Computed values

Calculations on the reaction Si-O + H2O → Si-OH + H-O of one molecule with one Si-O bond in a-TiSi2O6 (at one 1.61 Å bond picked as typical, with the attacked Si bonded to 4 O, and the leaving O to 2 Si at an angle of 155° to the bond) with transition-state theory on r2SCAN+rVV10 (remark: not checked against measurements; a learned potential made the glass; other bonds change too; the search is unsure in glasses with a metal; no tunnelling or back reaction) yield a log10 of the number of reactions per bond per second at 400 °C when equilibrated with the gas at 1 bar of -4.1 and a log10 of the number of reactions per bond per second at 900 °C when equilibrated with the gas at 1 bar of -0.2.
With transition-state theory on r2SCAN+rVV10, we obtain for the reaction Zn-O + NH3 → Zn-NH2 + H-O of one molecule with one Zn-O bond in a-InGaZnO4 (at one 1.97 Å bond picked for a low transition state, with the attacked Zn bonded to 5 O, and the leaving O to 2 Zn, 1 Ga and 1 In at angles of 91°, 104° and 148° to the bond) (remark: not checked against measurements; a learned potential made the glass; other bonds change too; the search is unsure in glasses with a metal; the attacked bond doesn't fully break; includes a lasting rearrangement of the glass; a higher saddle may lie on the way; no tunnelling or back reaction) a log10 of the number of reactions per bond per second at 400 °C when equilibrated with the gas at 1 bar of 4.6 and a log10 of the number of reactions per bond per second at 900 °C when equilibrated with the gas at 1 bar of 4.8.
With transition-state theory on r2SCAN+rVV10, we obtain for the reaction Ti-O + NH3 → Ti-NH2 + H-O of one molecule with one Ti-O bond in a-SrTiO3 (at one 1.77 Å bond picked for a low transition state, with the attacked Ti bonded to 5 O, and the leaving O to 1 Ti and 3 Sr at angles of 91°, 100° and 147° to the bond) (remark: not checked against measurements; a learned potential made the glass; other bonds change too; the search is unsure in glasses with a metal; the attacked bond doesn't fully break; no tunnelling or back reaction) a log10 of the number of reactions per bond per second at 400 °C when equilibrated with the gas at 1 bar of 0.8 and a log10 of the number of reactions per bond per second at 900 °C when equilibrated with the gas at 1 bar of 2.4.
With transition-state theory on r2SCAN+rVV10, we obtain for the reaction Si-O + NH3 → Si-NH2 + H-O of one molecule with one Si-O bond in amorphous La2Si2O7 (at one 1.63 Å bond picked for a low transition state, with the attacked Si bonded to 4 O, and the leaving O to 1 Si and 2 La at angles of 100° and 130° to the bond) (remark: not checked against measurements; a learned potential made the glass; other bonds change too; the search is unsure in glasses with a metal; the highest of 3 saddles; rough, as the saddle's unstable mode wasn't resolved; includes a lasting rearrangement of the glass; no tunnelling or back reaction) a log10 of the number of reactions per bond per second at 400 °C when equilibrated with the gas at 1 bar of 1.6 and a log10 of the number of reactions per bond per second at 900 °C when equilibrated with the gas at 1 bar of 3.2.
Calculations on the reaction Si-OH + HBr → Si-Br + H2O of one molecule with one Si-OH bond in amorphous SiO2 with one OH group per six Si atoms (Si36O75H6 model) (at one 1.61 Å bond picked as typical, with the attacked Si bonded to 4 O, and the leaving O to 1 H and 1 Si at an angle of 121° to the bond) with transition-state theory on r2SCAN+rVV10 (remark: not checked against measurements; the glass is a bond-switching model; may be several orders of magnitude too high; the highest of 2 saddles; includes a lasting rearrangement of the glass; a higher saddle may lie on the way; no tunnelling or back reaction) yield a log10 of the number of reactions per bond per second at 25 °C when equilibrated with the gas at 1 bar of -13.7.